{"compound": "rhombohedral CClN", "space_group": "No. 160", "method": "DFT (LDA)", "remark": "doubtful: it includes the strain energy of another functional's geometry", "formation energy per atom [eV per atom]": 0.33}
{"compound": "orthorhombic PbTlBr3", "space_group": "No. 62", "method": "PET-MAD-S 1.6 (machine-learned potential)", "formation energy per atom [eV per atom]": -1.17}
{"compound": "Lu3O", "space_group": "P6322", "method": "optPBE-vdW", "formation energy per atom [eV per atom]": -1.46}
{"compound": "orthorhombic Zr2HfN", "space_group": "No. 65", "method": "DFT-r2SCAN", "formation energy per atom [eV per atom]": -1.06}
{"compound": "monoclinic Rh2SrSiGe", "space_group": "No. 8", "method": "DFT-HSE06", "remark": "doubtful: it includes the strain energy of another functional's geometry", "formation energy per atom [eV per atom]": -1.00}
{"compound": "triclinic InAl3P4S12Se4", "space_group": "No. 1", "method": "SevenNet-0+D3(BJ) (machine-learned potential)", "formation energy per atom [eV per atom]": -0.55}
{"compound": "tetragonal PdYSb2", "space_group": "No. 129", "method": "PBEsol+D3(BJ)", "formation energy per atom [eV per atom]": -0.91}
{"compound": "rhombohedral BiTl4Na4Cs4Sb3", "space_group": "No. 160", "method": "SOGGA", "remark": "doubtful: it includes the strain energy of another functional's geometry", "formation energy per atom [eV per atom]": -0.25}